Computed values

Ag3VF8 in Cmcm was studied in PBE+U, where its net magnetic moment μ equals 0.00 Bohr magnetons per atom.
Within PBE, BaSrRu2O6 in Imm2 (+0.5% biaxial strain in the (001) plane) is found to have a net magnetic moment μ of 0.39 Bohr magnetons per atom.
TiIn in Pm-3m was studied in AM05 (remark: doubtful), where its net magnetic moment μ equals 0.00 Bohr magnetons per atom.
W3ReS8 in P-6m2 was studied in PBE+D3(BJ), where its net magnetic moment μ equals 0.04 Bohr magnetons per atom.